First-principles data

Formula, Space group, System, Theory, Remark, Formation energy with Fermi level in mid gap [eV]
GeS2, P42/nmc, "S vacancy, in the growth that favours it most", r2SCAN+rVV10 with HSE06 band edges, -, 0.95
Ga2Cu2TeS3, "C2, no. 5", "copper-site vacancy, in the growth environment that most promotes this defect", r2SCAN with HSE06 band edges, -, -0.07
AgZnVO4, I-4, "Al on Zn's site, in equilibrium with the phases into which the crystal would decompose", r2SCAN with HSE06 band edges, further charges may be stable, 0.92
HgZnSe2, I-42d, "Hg vacancy, in the growth that favours it most", r2SCAN+rVV10 with HSE06 band edges, -, 1.38